Computed values

| Compound | Symmetry | System | Theory | Remark | Result |
|---|---|---|---|---|---|
| Sr$_{7}$Ir$_{4}$O$_{19}$ | P$\bar{1}$ | - | DFT (r2SCAN) | - | magnetic moment 0.00 μB/atom |
| Hf$_{3}$O$_{3}$N$_{2}$ | Cmcm | O-site vacancy (V$_{\mathrm{O}}$), 8f (0, 0.04, 0.12) | DD-RSH-CAM | further charges may be stable | double donor level (+1/+2) above E$_{v}$ 2.79 eV; double donor level (+1/+2) below E$_{c}$ 2.63 eV; donor level (0/+1) above E$_{v}$ 3.43 eV; donor level (0/+1) below E$_{c}$ 1.99 eV; acceptor level (-1/0) above E$_{v}$ 4.84 eV; acceptor level (-1/0) below E$_{c}$ 0.58 eV |
| TaCo$_{3}$ (10$\bar{1}$1) surface | R$\bar{3}$m | terminated by 2 Co over 2 Co and Co | DFT (r2SCAN) | - | E$_{vac}$ − E$_{F}$ 4.62 eV |
| AcBi3S6 | P21/m | Bi on S's site, site 2e at 0.1 0.25 0.93 | r2SCAN+rVV10 with HSE06 band edges | further charges may be stable | zero-phonon energy for electron capture at a centre of charge 0 1.19 eV; Franck–Condon relaxation energy on electron trapping by the 0 charge state 0.34 eV; average vibrational quantum for electron capture by a centre of charge 0 23 meV; lower limit on the Huang–Rhys factor for electron capture by a center of charge 0 14.9; classical activation energy for non-radiative electron capture by a centre of charge 0 0.54 eV; E$_{em}$ (radiative e⁻ capture, initial charge 0) 0.85 eV |